{"compound": "Hf2Zr2CN3", "space_group": "P4mm", "method": "PBEsol", "remark": "without LO-TO splitting", "highest-frequency Γ mode without LO–TO splitting [cm^-1]": 580}
{"compound": "Ba2AuIn3", "space_group": "Cm", "system": "+3% biaxial strain in the (001) plane", "method": "CHGNet 0.3.0 (machine-learned potential)", "lowest zone-center optical phonon frequency (negative if imaginary) [cm^-1]": 24.12}
{"compound": "Rb2ZnCl4", "space_group": "I4/mmm", "method": "LDA", "E_form [eV/atom]": -1.81}
{"compound": "Rb2SeCl4I2", "space_group": "I4/m", "method": "LDA", "effective mass of electrons [m_0]": 0.41}
{"compound": "Mg6Ga2N", "space_group": "Fm-3m", "method": "HSE06", "E_form [eV/atom]": -0.27}
{"compound": "B4AsP3", "space_group": "P-43m", "method": "r2SCAN", "m_h* (harmonic average over directions) [m_0]": 0.260, "highest zone-center phonon frequency of the computed cell [cm^-1]": 796.4, "energy of mixing ΔE_mix (reference states: BP and BAs, both in space group F-43m) [meV/atom]": 12.44}
{"compound": "Ir2Rh2Cu", "space_group": "Cm", "system": "at 10 GPa", "method": "PET-OMAD-S (machine-learned potential)", "atomic volume [Å^3/atom]": 12.9}
{"compound": "Ti2Si", "space_group": "P63/mmc", "method": "PBEsol", "atomic volume [Å^3/atom]": 14.7}
{"compound": "CsRb2AsF6", "space_group": "R3", "system": "on the lattice of CsRb2SbF6", "method": "CAM-B3LYP", "calculated bandgap [eV]": 9.10}
{"compound": "wurtzite MgSe", "space_group": "P63mc", "system": "-1% biaxial strain in the (0001) plane", "method": "PBEsol+D3(BJ)", "atomic volume [Å^3/atom]": 25.1}
{"compound": "CaMnRhP2", "space_group": "I-4m2", "method": "PBEsol", "remark": "doubtful: it relaxed to a cell whose proportions differ from the given one's by over 8%", "near-Fermi-level density of states (DOS, window half-width ≈ 0.4 eV) [states/eV per atom]": 0.514}
{"compound": "Be2CuGaSe4", "space_group": "I-42m", "method": "MACE-MPA-0+D3(BJ) (machine-learned potential)", "elastic constant C44 [GPa]": 47.07, "ν_H": 0.303, "polycrystalline longitudinal sound velocity [km s⁻¹]": 4.971, "polycrystalline transverse sound velocity [km s⁻¹]": 2.644, "elastic Debye temperature θ_D [K]": 328.4}
{"compound": "CsRbAu2H6", "space_group": "I-4m2", "method": "BLYP", "E_form [eV/atom]": -0.24}
{"compound": "Cd2Zn3Se4Te", "space_group": "Imm2", "method": "PBEsol", "effective mass of electrons [m_0]": 0.07}
{"compound": "HfRhPtGa", "space_group": "I-4m2", "method": "PBEsol", "near-Fermi-level density of states (DOS, window half-width ≈ 0.2 eV) [states/eV per atom]": 0.224, "mean Fermi speed [10⁵ m/s]": 3.340, "isotropic shear modulus μ (Hill approximation) [GPa]": 57.87, "aggregate Young's modulus Y (VRH) [GPa]": 158.9, "elastic constant C11 [GPa]": 237.8, "elastic constant C12 [GPa]": 207.0}
{"compound": "TiAuGa", "space_group": "F-43m", "system": "-3.6% biaxial strain in the (001) plane", "method": "PBEsol on HSE06 bands + spin-orbit coupling", "direction-averaged μ_e at 300 K [cm²/(V s)]": 228.6, "average electron mobility in the strained plane at 300 K [cm²/(V s)]": 224.0, "out-of-plane electron mobility at 300 K under in-plane strain [cm²/(V s)]": 237.8, "direction-averaged hole drift mobility at 300 K [cm²/(V s)]": 127.1, "mean in-plane hole mobility at 300 K (plane of strain) [cm²/(V s)]": 160.1, "hole mobility perpendicular to the strained plane at 300 K [cm²/(V s)]": 61.09}